trigonal NbWCN in P3m1, no. 156
functional: PBE
electronic DOS in a window of about ±0.4 eV centered on the Fermi energy: 0.270 states/eV per atom

RbC8 in P6/mmm, (10-10) surface, 12.8 Å film
functional: LDA
E_vac − EF: 3.33 eV